First-principles data

Calculations on a neutral Zr vacancy defect (VZr) in intermetallic ZrNi4Ag (F-43m) (24-atom cell, from the pure elements) with rVV10 yield an E_f of 4.79 eV.
Calculations on a 2D form of iridium nickel selenide (IrNiSe4) (C2/m) (2 layers) with DFT (LDA) yield a calculated electronic band gap of 0.00 eV.
With EAM (force field), we obtain for intermetallic Ti3Mo3Al2 (R32) a Hill shear modulus of 57.33 GPa, a modulus of elasticity (Hill average) of 152.0 GPa, an elastic modulus C11 of 208.8 GPa, an elastic modulus C12 of 95.20 GPa, an elastic modulus C13 of 121.8 GPa and an elastic modulus C33 of 218.4 GPa.
Calculations on substitutional Ta on the Mg site (TaMg) in magnesium copper oxide (MgCu2O3) (Pmmn) (1 in 8) with DFT-PBEsol yield a N(E) within ~0.4 eV of EF of 0.422 states/eV per atom.
Calculations on substitutional Bi on the Sc site (BiSc) in scandium hafnium zirconium nitride (ScHfZr2N) (P2/m) (1 in 6) with r²SCAN+SOC yield a N(E) within ~0.4 eV of EF of 0.803 states/eV per atom.
Calculations on intermetallic TaPt3Ni (C2/c) with SevenNet-0 (machine-learned potential) (remark: without LO-TO splitting) yield an ω_max(Γ) of 189 cm^-1.
With DFT-PBEsol, we obtain for substitutional Ge on the Bi site (GeBi) in intermetallic LiBi (P4/mmm) (1 in 16) a substitution energy E_sub of 0.58 eV.
Calculations on substitutional Cr on the Mo site (CrMo) (site 2 of 2) in copper molybdenum oxide (Cu3Mo2O9) (P-1) (1 in 4) with DFT-HSE06 yield a calculated largest gap near EF of 3.088 eV, a calculated energy gap between occupied and unoccupied states of 3.088 eV, a net spin magnetization integrated over the cell of 6 μB and a highest spin magnetic moment among all atomic sites of 0.765 μB.
With DFT-PBEsol, we obtain for Zn3STe2 (Imm2) (remark: without LO-TO splitting) an ω_max(Γ) of 302 cm^-1.
With DFT-PBEsol, we obtain for a neutral Co vacancy defect (VCo) in intermetallic CoNi3Cu4 (Cmm2) (32-atom cell) a N(E) within ~0.4 eV of EF of 1.068 states/eV per atom, a spin polarization near the Fermi level of -46.61 %, a net spin magnetization integrated over the cell of 8.828 μB and a highest spin magnetic moment among all atomic sites of 1.676 μB.
With TM, we obtain for a (010)-oriented surface of zirconium niobium nickel phosphide (ZrNbNiP) (P21/m) (5.3 Å film) a workfunction of 3.72 eV.
With r²SCAN+D3(BJ)-ATM, we obtain for substitutional Li on the Cu site (LiCu) (site 5 of 5) in intermetallic AgCu7 (P2/m) (1 in 28) (remark: doubtful: it includes the strain energy of another functional's geometry) a substitution energy E_sub of -0.24 eV.
With DFT-HSE06, we obtain for Pd substituting for Cu in Zr2CuP (Amm2) (1 in 7) a substitution energy E_sub of -0.66 eV.
Calculations on a 2D form of magnesium vanadium chloride (MgV2Cl6) (C2/m) (2 layers) with DFT (LDA) (remark: not the ground state) yield an electron affinity χ of 3.65 eV.
With PBEsol+DMFT, we obtain for a 2D form of CrGe2F6 (P-1) (1 layer) a maximum long-time d-shell magnetic moment in the paramagnetic phase of 3.936 μB and a largest instantaneous d-shell moment m_inst of 3.960 μB.
With DFT-HSE06, we obtain for a neutral O vacancy (site 2 of 5) in ZnO (P3m1) (30-atom cell, O-rich) (remark: doubtful: it includes the strain energy of another functional's geometry) an E_f of 4.02 eV.